DFT results

GAM predicts that the (100) surface of H2V2O5 [C2/m] (17.9 Å film) has a net magnetic moment μ of 0.2 μB per atom.